Simulation summary

| formula | space group | case | functional | remark | result |
|---|---|---|---|---|---|
| wurtzite GaN | P63mc | Ca on Ga's site next to Mn on Ga's site, charge -1, spin 2, about Cs symmetry, nucleus: Ga with 4 N at 1.94 to 1.95 Å, 3.14 Å from the atom with the most spin, mean of 2 alike | HSE06 hybrid DFT | - | ⁶⁹Ga quadrupole coupling constant -4.26 MHz; asymmetry parameter η 0.69; Voronoi spin population of the atom 0.009 electrons; l = 0 projected spin population in the atom's PAW sphere 0.003 electrons; site-projected net spin of p character (PAW sphere) 0.004 electrons; N_d↑ − N_d↓ in the atom's PAW sphere 0.002 electrons |
| beta-gallia | C2/m | F-for-O substitution neighboring a Zn-for-Ga substitution, charge +1, spin 1/2, on the Ga site with 4 O at a mean 1.84 Å and the O site with 3 Ga at a mean 1.91 Å, about C1 symmetry, nucleus: Ga with 6 O at 1.92 to 2.07 Å, 2.03 Å from the atom with the most spin | DD-PBE0 on HSE06 geometries | the sign means little, as η is near 1 | ⁶⁹Ga quadrupole coupling constant 11.1 MHz |